Simulation summary

Calculations on Mg4 N9 Ta3 Ti2 in C2/m, monoclinic with r2SCAN meta-GGA yield a rigidity modulus of 170 GPa and an E of 409 GPa.
With r2SCAN+rVV10, we obtain for Pd1 S4 Sn1 in R-3m, rhombohedral a magnetization M of 0.00 μ_B/atom.
With r2SCAN+rVV10, we obtain for S7 Tm5 in C2/m, monoclinic a mass per unit volume of 6.36 g/cm^3, an energy above the lowest-energy combination of other phases of 9 meV/atom and a total density of states (TDOS) at E<sub>F</sub> of 0.22 per eV per atom.
With HSE06 hybrid DFT, we obtain for LaTa3O6 in P63/mcm an atomic volume of 13.5 Å^3/atom.
Calculations on C8 Ge1 Si7 in Pmm2, orthorhombic with r2SCAN meta-GGA yield an energy above the lowest-energy combination of other phases of 50 meV/atom.
With r2SCAN, harmonic, we obtain for Pd1 Pt1 S2 in Pmmm, orthorhombic a softest optical mode frequency at the Γ point (r2SCAN, negative for an unstable mode) of 111 cm⁻¹, a max. phonon frequency at q = 0 (r2SCAN, without NAC) of 445 cm⁻¹, a minimum r2SCAN phonon frequency at cell-doubling zone-boundary points (negative if imaginary) of 26 cm⁻¹, a r²SCAN minimum phonon frequency (negative if imaginary, otherwise set to 0) of 0 cm⁻¹, a highest r2SCAN phonon frequency of 445 cm⁻¹ and an average phonon frequency (r2SCAN) of 243 cm⁻¹.
Calculations on Cd1 Hf2 N4 Zn1 in R3m, rhombohedral with r2SCAN+rVV10 yield a mass per unit volume of 9.94 g/cm^3, an energy above the lowest-energy combination of other phases of 80 meV/atom and an E<sub>coh</sub> of 5.55 eV/atom.
With r2SCAN meta-GGA, we obtain for Ge3 O8 Si1 in Pmmm, orthorhombic a formation enthalpy of -2.06 eV/atom.